Relaxed structures from a DFT study of Ca on Al's site next to interstitial Cu in Al2O3 (R-3c)

They can include metastable forms and reference structures, such as a clean host or a free molecule. Learned potentials proposed many of the starting structures, and made any amorphous part.

A periodic cell (Al75CaCuO114, charge +2, net moment 2 μB), relaxed in HSE06:
191
Lattice="4.7529 10.9763 -4.3267 7.1293 -9.6043 -4.3267 -11.8822 -1.372 -4.3267" pbc="T T T"
O -0.734 -1.498 -11.901
O 1.631 0.102 -11.901
O -0.935 1.366 -11.903
Al -0.031 -0.009 -11.068
Al 0.006 -2.737 -10.575
Al 2.326 1.327 -10.619
Al -2.391 1.371 -10.589
O 2.82 2.903 -9.91
O 0.92 -4.109 -9.758
O 5.634 0.961 -9.78
O 0.787 4.151 -9.763
O -1.638 -5.366 -9.697
O -3.824 -4.103 -9.731
O -1.642 -2.853 -9.741
O 3.09 -2.855 -9.736
O 5.467 -1.379 -9.714
O -4.017 -1.262 -9.734
O 0.729 -1.251 -9.743
O -1.463 0.002 -9.742
O 3.299 0.021 -9.718
O -4.008 1.253 -9.711
O 0.696 1.269 -9.733
O -1.689 2.859 -9.74
O -3.85 4.118 -9.732
O -1.677 5.38 -9.731
Ca 4.763 2.714 -9.172
Al -4.766 -5.467 -8.9
Al 0.04 -5.48 -8.902
Al -2.377 -1.368 -8.904
Al 2.379 -1.362 -8.894
Al 7.117 -1.37 -8.898
Al -4.751 2.733 -8.9
Al -0.078 2.745 -8.944
Al -2.388 6.865 -8.897
Al 2.296 4.156 -8.774
Al -4.806 -8.236 -8.43
Al -2.367 -4.095 -8.409
Al 2.393 -4.094 -8.423
Al -4.749 0.002 -8.412
Al -0.006 -0.005 -8.434
Al 4.771 -0.027 -8.395
Al 9.503 -0.008 -8.417
Al -2.404 4.12 -8.418
Al -4.758 8.226 -8.41
O -3.154 -8.365 -7.673
O -5.506 -6.735 -7.588
O -0.705 -6.748 -7.58
O -3.31 -5.48 -7.602
O 1.475 -5.452 -7.623
O -5.48 -4.213 -7.571
O -0.715 -4.204 -7.575
O 4.048 -4.218 -7.587
O -3.098 -2.629 -7.573
O 1.654 -2.621 -7.576
O 6.403 -2.627 -7.556
O -5.678 -1.362 -7.566
O -0.922 -1.36 -7.584
O 3.823 -1.373 -7.556
O 8.59 -1.388 -7.585
O -3.103 -0.112 -7.574
O 1.633 -0.118 -7.576
O 6.42 -0.127 -7.556
O -5.482 1.49 -7.574
O -0.713 1.495 -7.577
O 8.783 1.474 -7.58
O -3.296 2.742 -7.568
O 1.536 2.773 -7.56
O -5.464 4.001 -7.568
O -0.727 3.982 -7.553
O 8.788 4.006 -7.576
O 1.607 5.506 -7.562
O -7.871 5.575 -7.587
O -3.106 5.596 -7.561
O -5.682 6.851 -7.578
O -0.93 6.855 -7.593
O -3.112 8.109 -7.573
O -0.915 -9.608 -7.541
O 4.029 1.416 -7.455
O 6.285 2.796 -7.477
O 3.904 4.114 -7.528
Al -2.407 -6.891 -6.932
Al -7.145 -6.856 -6.742
Al 2.396 -6.813 -6.732
Al -4.749 -2.726 -6.745
Al 0.01 -2.709 -6.742
Al 4.752 -2.737 -6.722
Al 9.506 -2.722 -6.71
Al 2.399 1.271 -6.72
Al -7.106 1.362 -6.707
Al -2.4 1.363 -6.736
Al 7.156 1.368 -6.728
Al -4.759 5.487 -6.726
Al -0.101 5.511 -6.735
Al 4.822 5.548 -6.739
Al -2.338 9.556 -6.735
Cu 2.366 4.119 -6.474
Al 2.423 -9.646 -6.273
Al -4.806 -5.458 -6.272
Al 0.031 -5.409 -6.287
Al -2.374 -1.357 -6.269
Al 4.852 2.701 -6.298
Al 7.146 6.874 -6.25
Al 4.78 -5.47 -6.248
Al -7.13 -1.382 -6.244
Al 2.38 -1.392 -6.242
Al 7.129 -1.365 -6.244
Al -4.744 2.744 -6.245
Al -0.072 2.681 -6.246
Al -2.408 6.835 -6.246
Al 2.354 6.946 -6.244
Al -9.508 2.745 -6.068
O 1.072 -6.594 -5.452
O -1.66 -5.552 -5.461
O 3.088 -8.128 -5.407
O 5.672 -6.871 -5.422
O 3.195 -5.557 -5.395
O 7.833 -5.597 -5.395
O -8.787 -4.002 -5.4
O -4.011 -4.017 -5.402
O 5.494 -3.983 -5.418
O 0.734 -3.947 -5.408
O -6.206 -2.758 -5.422
O -1.44 -2.71 -5.42
O 3.303 -2.735 -5.401
O -8.78 -1.483 -5.406
O -4.012 -1.494 -5.426
O 0.733 -1.457 -5.412
O 5.479 -1.475 -5.4
O -6.403 0.106 -5.408
O -1.646 0.122 -5.423
O 3.086 0.121 -5.368
O -8.574 1.361 -5.375
O -3.839 1.363 -5.404
O 0.942 1.385 -5.41
O 5.69 1.367 -5.383
O -6.389 2.623 -5.404
O -1.666 2.625 -5.404
O 3.126 2.737 -5.389
O 0.786 4.15 -5.387
O -4.018 4.233 -5.417
O 5.444 4.248 -5.406
O -1.436 5.45 -5.41
O 3.183 5.47 -5.383
O 0.722 6.709 -5.416
O 5.454 6.738 -5.407
O 3.125 8.343 -5.411
O 0.963 9.558 -5.432
Al 4.735 -8.241 -4.575
Al -2.341 -4.051 -4.62
Al 2.394 -4.115 -4.577
Al -9.529 -0.016 -4.582
Al -4.752 -0.022 -4.576
Al -0.014 -0.002 -4.568
Al 4.763 0.003 -4.557
Al -2.392 4.105 -4.557
Al 4.757 8.237 -4.557
Al 2.379 4.107 -4.207
Al 2.399 -6.839 -4.089
Al -4.755 -2.757 -4.119
Al 0.023 -2.727 -4.093
Al 4.749 -2.73 -4.083
Al -7.11 1.351 -4.078
Al -2.386 1.368 -4.088
Al 2.354 1.317 -4.036
Al -0.029 5.524 -4.044
Al 4.804 5.486 -4.048
O -3.1 -2.89 -3.257
O -5.458 -1.292 -3.305
O -0.731 -1.266 -3.252
O -3.289 -0.013 -3.256
O -0.729 1.255 -3.264
O -3.094 2.86 -3.25
O -0.895 4.107 -3.258
O 1.671 -5.352 -3.24
O -0.944 -4.119 -3.241
O 3.834 -4.094 -3.233
O 1.647 -2.852 -3.233
O 4.02 -1.247 -3.238
O 1.438 -0.019 -3.234
O -5.489 1.256 -3.207
O 4.014 1.284 -3.249
O 1.665 2.816 -3.174
O 3.851 4.145 -3.167
O 1.615 5.373 -3.172
Al -2.362 -1.366 -2.411
Al 2.374 -1.378 -2.393
Al -0.018 2.719 -2.39
Al -0.007 -0.014 -1.921
O 0.918 -1.376 -1.077
O -1.653 -0.116 -1.09
O 0.71 1.467 -1.103

A periodic cell (Al75CaCuO114, charge +1, net moment 1 μB), relaxed in HSE06:
191
Lattice="4.7529 10.9763 -4.3267 7.1293 -9.6043 -4.3267 -11.8822 -1.372 -4.3267" pbc="T T T"
O -0.732 -1.489 -11.903
O 1.632 0.102 -11.906
O -0.938 1.367 -11.907
Al -0.029 -0.007 -11.067
Al 0.003 -2.741 -10.576
Al 2.323 1.327 -10.617
Al -2.39 1.371 -10.583
O 2.813 2.896 -9.897
O 0.922 -4.111 -9.754
O 5.626 0.97 -9.778
O 0.686 1.248 -9.754
O 0.792 4.153 -9.776
O -1.639 -5.368 -9.698
O -3.825 -4.105 -9.734
O -1.645 -2.853 -9.735
O 3.092 -2.857 -9.739
O 5.469 -1.376 -9.717
O -4.018 -1.265 -9.735
O 0.726 -1.26 -9.741
O -1.468 -0.006 -9.743
O 3.295 0.016 -9.721
O -4.007 1.253 -9.705
O -1.676 2.857 -9.739
O -3.846 4.116 -9.733
O -1.677 5.383 -9.736
Ca 4.752 2.724 -9.15
Al -4.764 -5.469 -8.902
Al 0.037 -5.481 -8.9
Al -2.382 -1.371 -8.899
Al 2.376 -1.366 -8.894
Al 7.119 -1.373 -8.901
Al -4.758 2.736 -8.898
Al -0.049 2.732 -8.931
Al -2.386 6.867 -8.899
Al 2.282 4.148 -8.735
Al -4.803 -8.236 -8.432
Al -2.368 -4.098 -8.41
Al 2.393 -4.098 -8.426
Al -4.752 0 -8.411
Al -0.012 -0.01 -8.432
Al 4.768 -0.027 -8.394
Al 9.504 -0.005 -8.418
Al -2.396 4.116 -8.419
Al -4.755 8.229 -8.415
O -3.153 -8.362 -7.67
O -0.71 -6.75 -7.575
O -5.508 -6.735 -7.593
O -3.312 -5.479 -7.604
O 1.475 -5.455 -7.622
O -5.484 -4.215 -7.577
O -0.717 -4.208 -7.574
O 4.049 -4.221 -7.591
O -3.1 -2.631 -7.574
O 1.652 -2.629 -7.575
O 6.409 -2.635 -7.563
O -5.675 -1.369 -7.567
O -0.925 -1.367 -7.579
O 3.825 -1.382 -7.563
O 8.593 -1.386 -7.584
O -3.108 -0.118 -7.57
O 1.63 -0.13 -7.578
O 6.419 -0.13 -7.557
O -5.482 1.486 -7.569
O -0.741 1.478 -7.581
O 8.78 1.475 -7.577
O -3.3 2.743 -7.567
O 1.463 2.713 -7.622
O -5.473 4.004 -7.568
O -0.732 3.99 -7.56
O 8.786 4.006 -7.573
O -7.857 5.598 -7.562
O -3.107 5.596 -7.567
O 1.592 5.588 -7.624
O -5.676 6.859 -7.578
O -0.935 6.863 -7.595
O -3.112 8.112 -7.574
O -0.917 -9.608 -7.541
O 4.021 1.405 -7.456
O 6.28 2.793 -7.467
O 3.901 4.099 -7.504
Al -2.414 -6.886 -6.903
Al -0.074 5.519 -6.755
Al -7.142 -6.857 -6.739
Al 2.397 -6.812 -6.728
Al -4.75 -2.73 -6.742
Al 0.007 -2.716 -6.736
Al 4.757 -2.741 -6.729
Al 9.509 -2.725 -6.713
Al 2.381 1.286 -6.728
Al -7.107 1.36 -6.705
Al -2.401 1.36 -6.736
Al 7.149 1.37 -6.724
Al -4.76 5.488 -6.731
Al 4.802 5.535 -6.718
Al -2.34 9.557 -6.732
Cu 2.356 4.121 -6.472
Al 2.419 -9.642 -6.268
Al -4.805 -5.456 -6.274
Al 4.78 -5.472 -6.253
Al 0.023 -5.417 -6.281
Al -2.375 -1.366 -6.26
Al -0.059 2.688 -6.268
Al 4.819 2.699 -6.28
Al 7.143 6.874 -6.251
Al -7.13 -1.378 -6.247
Al 2.379 -1.394 -6.244
Al 7.13 -1.367 -6.249
Al -4.747 2.746 -6.247
Al -2.402 6.832 -6.249
Al 2.373 6.932 -6.236
Al -9.506 2.744 -6.092
O 1.074 -6.598 -5.451
O -1.661 -5.568 -5.459
O 3.088 -8.126 -5.403
O 5.673 -6.869 -5.424
O 3.196 -5.558 -5.396
O 7.835 -5.596 -5.398
O -8.784 -3.998 -5.404
O -4.023 -4 -5.42
O 0.732 -3.953 -5.409
O 5.495 -3.987 -5.422
O -6.21 -2.751 -5.422
O -1.45 -2.727 -5.411
O 3.304 -2.743 -5.405
O -8.78 -1.482 -5.405
O -4.015 -1.487 -5.423
O 0.728 -1.465 -5.413
O 5.48 -1.48 -5.405
O -6.4 0.107 -5.402
O -1.649 0.116 -5.417
O 3.085 0.097 -5.374
O -8.574 1.362 -5.375
O -3.838 1.366 -5.403
O 0.932 1.38 -5.418
O 5.692 1.36 -5.382
O -6.388 2.623 -5.399
O -1.66 2.624 -5.41
O -4.016 4.232 -5.419
O 0.781 4.167 -5.402
O 5.45 4.243 -5.397
O -1.433 5.454 -5.419
O 0.729 6.717 -5.417
O 5.478 6.753 -5.403
O 3.128 8.355 -5.409
O 0.96 9.566 -5.425
O 3.139 2.654 -5.333
O 3.25 5.532 -5.323
Al 4.736 -8.238 -4.572
Al -2.366 -4.079 -4.591
Al 2.389 -4.118 -4.576
Al -9.528 -0.013 -4.582
Al -4.751 -0.017 -4.571
Al -0.005 0.002 -4.571
Al 4.759 -0.003 -4.561
Al -2.383 4.107 -4.565
Al 4.762 8.243 -4.558
Al 2.409 4.106 -4.241
Al 2.39 -6.841 -4.079
Al -4.751 -2.751 -4.116
Al 0.013 -2.734 -4.091
Al 4.747 -2.736 -4.088
Al 2.379 1.34 -4.063
Al -7.113 1.354 -4.075
Al -2.381 1.37 -4.091
Al -0.013 5.511 -4.066
Al 4.781 5.503 -4.06
O -5.46 -1.287 -3.301
O -0.727 -1.261 -3.251
O -3.29 -0.006 -3.252
O -0.728 1.259 -3.264
O -3.093 2.86 -3.252
O -0.896 4.108 -3.261
O 1.663 -5.353 -3.234
O -0.935 -4.116 -3.234
O 3.834 -4.099 -3.235
O -3.099 -2.866 -3.25
O 1.648 -2.848 -3.24
O 4.023 -1.255 -3.241
O 1.447 -0.005 -3.242
O -5.489 1.258 -3.205
O 4.025 1.266 -3.23
O 1.668 2.828 -3.178
O 3.857 4.143 -3.158
O 1.627 5.37 -3.18
Al -2.362 -1.364 -2.41
Al 2.374 -1.372 -2.402
Al -0.01 2.724 -2.397
Al -0.005 -0.008 -1.927
O 0.921 -1.37 -1.082
O -1.652 -0.109 -1.091
O 0.712 1.471 -1.104

A periodic cell (Al75CaCuO114), relaxed in HSE06:
191
Lattice="4.7529 10.9763 -4.3267 7.1293 -9.6043 -4.3267 -11.8822 -1.372 -4.3267" pbc="T T T"
O -0.733 -1.5 -11.9
O 1.655 -0.015 -11.88
O -0.969 1.334 -11.907
Al 0 -0.018 -11.066
Al 0.003 -2.754 -10.574
Al 2.357 1.335 -10.577
Al -2.384 1.366 -10.585
O -3.848 -4.076 -9.786
O -1.655 -5.394 -9.65
O 0.937 -4.117 -9.74
O 3.106 -2.851 -9.733
O -1.654 -2.848 -9.735
O -4.03 -1.252 -9.744
O 0.716 -1.282 -9.724
O 5.48 -1.261 -9.736
O -1.467 -0.006 -9.742
O 3.299 -0.013 -9.724
O 0.705 1.225 -9.726
O 5.493 1.25 -9.735
O -4.028 1.262 -9.744
O 3.144 2.771 -9.724
O -1.665 2.85 -9.735
O -3.834 4.117 -9.736
O 0.827 4.125 -9.724
O -1.662 5.382 -9.724
Al 0.08 -5.495 -8.887
Al -4.788 -5.415 -8.887
Al 2.367 -1.373 -8.892
Al 7.127 -1.367 -8.901
Al -2.386 -1.349 -8.897
Al -4.748 2.743 -8.901
Al -0.028 2.73 -8.905
Al 4.779 2.728 -8.905
Al -2.374 6.869 -8.892
Al 2.376 4.117 -8.809
Al -4.82 -8.272 -8.416
Al 2.416 -4.089 -8.411
Al -2.378 -4.038 -8.416
Al -4.756 0.002 -8.419
Al -0.009 -0.008 -8.419
Al 4.749 -0.004 -8.413
Al 9.505 -0.003 -8.419
Al -2.379 4.122 -8.413
Al -4.75 8.184 -8.411
O -0.923 -9.613 -7.571
O -3.274 -8.659 -7.607
O -5.488 -6.742 -7.571
O -0.37 -6.737 -7.607
O 1.561 -5.418 -7.553
O -3.487 -5.183 -7.607
O -5.594 -4.17 -7.553
O -0.72 -4.224 -7.571
O 4.058 -4.216 -7.578
O -3.114 -2.572 -7.58
O 1.654 -2.627 -7.569
O 6.395 -2.622 -7.582
O -5.687 -1.359 -7.573
O -0.924 -1.37 -7.572
O 3.829 -1.371 -7.568
O 8.583 -1.367 -7.591
O -3.111 -0.094 -7.581
O 1.641 -0.131 -7.57
O 6.399 -0.111 -7.577
O -5.476 1.483 -7.591
O -0.753 1.472 -7.571
O 8.766 1.47 -7.581
O 1.42 2.65 -7.621
O -3.297 2.747 -7.577
O 6.231 2.729 -7.571
O -5.469 4.005 -7.582
O 4.124 4.022 -7.621
O 8.777 4.002 -7.572
O -3.103 5.602 -7.568
O 1.584 5.677 -7.621
O -5.681 6.826 -7.578
O -0.935 6.877 -7.57
O -3.104 8.114 -7.569
O 4.035 1.48 -7.542
O -0.737 3.998 -7.542
O -7.868 5.587 -7.548
Ca -2.377 -6.86 -7.208
Al -7.13 -6.858 -6.731
Al 2.391 -6.85 -6.739
Al -4.769 -2.735 -6.739
Al 0.001 -2.744 -6.731
Al 4.758 -2.734 -6.727
Al 9.486 -2.724 -6.718
Al 2.376 1.321 -6.738
Al -7.103 1.379 -6.718
Al -2.39 1.368 -6.735
Al 7.139 1.364 -6.735
Al -4.748 5.479 -6.727
Al -0.045 5.515 -6.738
Al 4.797 5.514 -6.738
Al -2.378 9.604 -6.731
Cu 2.376 4.116 -6.627
Al 2.385 -9.606 -6.258
Al -4.777 -5.452 -6.25
Al 0.042 -5.485 -6.251
Al -2.379 -1.363 -6.258
Al 7.114 -1.352 -6.266
Al -4.73 2.747 -6.266
Al -0.036 2.715 -6.252
Al 4.796 2.728 -6.252
Al 2.368 6.906 -6.252
Al 4.76 -5.48 -6.248
Al -7.14 -1.369 -6.248
Al 2.373 -1.385 -6.25
Al -9.506 2.745 -6.156
Al -2.387 6.87 -6.25
Al 7.142 6.865 -6.25
O -6.36 2.627 -5.46
O 3.115 -8.126 -5.415
O 0.963 -6.861 -5.399
O 5.669 -6.867 -5.409
O 3.128 -5.598 -5.397
O -1.595 -5.522 -5.398
O -8.776 -4.008 -5.406
O -4.046 -3.967 -5.399
O 0.738 -3.995 -5.397
O 5.473 -3.99 -5.413
O -6.222 -2.723 -5.397
O -1.453 -2.727 -5.409
O 3.292 -2.744 -5.406
O -8.787 -1.497 -5.413
O -4.026 -1.471 -5.415
O 0.728 -1.482 -5.409
O 5.466 -1.469 -5.421
O -6.393 0.112 -5.409
O -1.647 0.114 -5.417
O 3.099 0.11 -5.406
O -3.824 1.372 -5.418
O 0.929 1.377 -5.404
O 5.679 1.367 -5.404
O -1.657 2.631 -5.404
O -4.006 4.233 -5.421
O 5.472 4.233 -5.404
O -1.456 5.494 -5.406
O 0.727 6.74 -5.404
O 5.484 6.746 -5.405
O 3.106 8.352 -5.404
O 0.921 9.602 -5.417
O 7.875 -5.595 -5.324
O -8.598 1.386 -5.324
O 3.143 2.625 -5.342
O 0.701 4.198 -5.342
O 3.284 5.527 -5.342
Al 4.737 -8.251 -4.57
Al -2.376 -4.084 -4.578
Al 2.382 -4.123 -4.565
Al -9.552 -0.066 -4.56
Al -4.729 -0.003 -4.57
Al -0.004 -0.003 -4.574
Al 4.752 0.004 -4.563
Al -2.374 4.115 -4.563
Al 4.749 8.231 -4.563
Al 2.376 4.117 -4.356
Al 2.387 -6.863 -4.093
Al -4.756 -2.732 -4.093
Al 0.005 -2.745 -4.087
Al 4.709 -2.722 -4.084
Al -7.062 1.335 -4.089
Al -2.374 1.374 -4.093
Al 2.375 1.354 -4.071
Al -0.016 5.499 -4.071
Al 4.769 5.497 -4.071
O -0.727 -1.262 -3.25
O 3.998 -1.237 -3.251
O -3.28 -0.003 -3.255
O 1.449 -0.01 -3.255
O -5.424 1.239 -3.253
O -0.731 1.257 -3.264
O 1.669 -5.372 -3.243
O -0.923 -4.104 -3.215
O 3.824 -4.113 -3.242
O 1.649 -2.857 -3.241
O -3.102 -2.828 -3.245
O -5.479 -1.259 -3.246
O 4.018 1.276 -3.222
O 1.661 2.845 -3.189
O -3.087 2.86 -3.247
O -0.905 4.114 -3.222
O 3.835 4.133 -3.189
O 1.632 5.372 -3.189
Al -2.375 -1.358 -2.408
Al 2.365 -1.372 -2.401
Al -0.008 2.718 -2.391
Al -0.01 -0.022 -1.939
O 0.915 -1.391 -1.094
O -1.654 -0.119 -1.091
O 0.701 1.451 -1.133

A periodic cell (Al75CaCuO114, charge +2, net moment 2 μB), relaxed in DD-r2SCAN (32.2% exact exchange):
191
Lattice="4.7188 10.8976 -4.2966 7.0782 -9.5354 -4.2966 -11.797 -1.3622 -4.2966" pbc="T T T"
O -0.727 -1.489 -11.815
O 1.621 0.097 -11.816
O -0.926 1.354 -11.818
Al -0.029 -0.012 -10.987
Al 0.007 -2.721 -10.5
Al 2.31 1.313 -10.543
Al -2.372 1.359 -10.513
O 2.796 2.877 -9.837
O -3.796 -4.076 -9.66
O 0.914 -4.083 -9.687
O -1.628 -2.834 -9.669
O 3.07 -2.837 -9.666
O -3.986 -1.256 -9.663
O 0.726 -1.246 -9.673
O -1.451 -0.001 -9.671
O 5.6 0.946 -9.706
O 0.693 1.257 -9.663
O -1.673 2.835 -9.669
O -3.822 4.086 -9.662
O 0.784 4.12 -9.693
O -1.663 5.339 -9.661
O -1.624 -5.331 -9.626
O 5.431 -1.376 -9.644
O 3.277 0.018 -9.647
O -3.978 1.242 -9.641
Ca 4.731 2.692 -9.114
Al -0.073 2.723 -8.877
Al -4.73 -5.431 -8.834
Al 0.041 -5.443 -8.836
Al -2.358 -1.36 -8.838
Al 2.364 -1.355 -8.829
Al 7.068 -1.364 -8.832
Al -4.716 2.71 -8.834
Al -2.369 6.813 -8.832
Al 2.283 4.123 -8.712
Al -4.77 -8.18 -8.369
Al 2.378 -4.067 -8.363
Al -4.713 0 -8.352
Al -0.005 -0.008 -8.374
Al 9.437 -0.011 -8.356
Al -2.384 4.087 -8.358
Al -2.348 -4.068 -8.348
Al 4.74 -0.03 -8.335
Al -4.722 8.164 -8.35
O -3.13 -8.307 -7.617
O 1.467 -5.415 -7.567
O -0.905 -9.541 -7.483
O -5.466 -6.69 -7.533
O -0.699 -6.704 -7.521
O -3.284 -5.443 -7.547
O -5.44 -4.185 -7.516
O -0.708 -4.175 -7.519
O 4.021 -4.19 -7.532
O -3.074 -2.613 -7.517
O 1.643 -2.605 -7.521
O 6.359 -2.613 -7.501
O -5.635 -1.355 -7.51
O -0.913 -1.352 -7.528
O 3.798 -1.366 -7.501
O 8.531 -1.381 -7.53
O -3.079 -0.113 -7.518
O 1.623 -0.119 -7.521
O 6.376 -0.129 -7.5
O -5.442 1.476 -7.518
O -0.706 1.481 -7.52
O 8.721 1.46 -7.524
O -3.27 2.719 -7.512
O 1.529 2.759 -7.501
O -5.425 3.97 -7.514
O -0.719 3.953 -7.497
O 8.727 3.975 -7.52
O 3.869 4.081 -7.473
O -7.813 5.532 -7.53
O 1.602 5.457 -7.504
O -3.082 5.552 -7.506
O -5.638 6.799 -7.524
O -0.92 6.803 -7.538
O -3.088 8.048 -7.518
O 4 1.404 -7.402
O 6.242 2.774 -7.423
Al -2.389 -6.844 -6.878
Al -7.092 -6.809 -6.691
Al 2.381 -6.766 -6.681
Al -4.713 -2.709 -6.694
Al 0.012 -2.692 -6.691
Al 4.721 -2.72 -6.672
Al 9.44 -2.706 -6.659
Al -7.053 1.349 -6.655
Al 2.381 1.26 -6.672
Al -2.381 1.35 -6.685
Al 7.106 1.355 -6.678
Al -4.723 5.444 -6.677
Al -0.097 5.472 -6.686
Al 4.791 5.502 -6.692
Al -2.318 9.483 -6.684
Cu 2.351 4.087 -6.426
Al 4.817 2.677 -6.253
Al 2.409 -9.58 -6.226
Al -4.77 -5.421 -6.227
Al 0.033 -5.372 -6.241
Al 4.749 -5.433 -6.203
Al -7.077 -1.374 -6.199
Al -2.355 -1.35 -6.222
Al 2.366 -1.384 -6.197
Al 7.08 -1.358 -6.199
Al -4.708 2.721 -6.199
Al -0.071 2.661 -6.199
Al -2.389 6.782 -6.2
Al 7.096 6.823 -6.205
Al 2.342 6.893 -6.197
Al -9.437 2.723 -6.024
O 3.068 -8.072 -5.366
O 5.632 -6.824 -5.381
O 1.068 -6.542 -5.409
O 7.779 -5.559 -5.354
O -1.647 -5.515 -5.422
O 3.177 -5.518 -5.355
O -8.722 -3.976 -5.359
O -3.981 -3.991 -5.362
O 5.457 -3.958 -5.378
O 0.731 -3.921 -5.368
O -6.16 -2.74 -5.382
O -1.429 -2.694 -5.378
O 3.281 -2.718 -5.36
O -8.715 -1.474 -5.365
O -3.981 -1.485 -5.385
O 5.442 -1.466 -5.36
O 0.73 -1.448 -5.372
O -6.354 0.102 -5.366
O -1.632 0.118 -5.382
O -3.81 1.351 -5.363
O 0.936 1.374 -5.37
O -6.341 2.602 -5.362
O -1.652 2.605 -5.363
O 3.099 2.721 -5.351
O -3.987 4.199 -5.377
O 5.406 4.213 -5.367
O -1.423 5.407 -5.371
O 0.721 6.658 -5.375
O 5.416 6.687 -5.368
O 3.106 8.279 -5.371
O 0.959 9.485 -5.391
O 3.066 0.119 -5.33
O -8.511 1.349 -5.334
O 5.649 1.354 -5.343
O 0.791 4.118 -5.349
O 3.158 5.419 -5.344
Al -2.324 -4.026 -4.583
Al 4.704 -8.185 -4.539
Al 2.379 -4.087 -4.542
Al -9.459 -0.019 -4.546
Al -4.716 -0.024 -4.539
Al -0.011 -0.004 -4.533
Al 4.73 0 -4.522
Al -2.373 4.073 -4.521
Al 4.726 8.175 -4.522
Al 2.364 4.075 -4.171
Al 2.384 -6.792 -4.059
Al -4.719 -2.74 -4.088
Al 0.024 -2.711 -4.063
Al 4.717 -2.713 -4.053
Al -2.367 1.356 -4.057
Al -7.057 1.339 -4.047
Al 2.341 1.307 -4.008
Al 4.769 5.445 -4.019
Al -0.026 5.48 -4.015
O -5.417 -1.286 -3.278
O 1.662 -5.316 -3.214
O -0.934 -4.095 -3.216
O 3.81 -4.067 -3.208
O -3.076 -2.873 -3.23
O 1.636 -2.833 -3.208
O -0.724 -1.26 -3.227
O 3.993 -1.241 -3.213
O -3.263 -0.015 -3.23
O 1.431 -0.02 -3.209
O -5.449 1.245 -3.178
O -0.722 1.244 -3.239
O 3.987 1.273 -3.223
O -3.07 2.836 -3.224
O -0.886 4.074 -3.232
O 1.655 2.793 -3.147
O 3.826 4.113 -3.141
O 1.605 5.332 -3.145
Al -2.344 -1.359 -2.391
Al 2.359 -1.37 -2.373
Al -0.016 2.697 -2.369
Al -0.005 -0.017 -1.906
O 0.913 -1.369 -1.067
O -1.638 -0.117 -1.08
O 0.707 1.453 -1.092
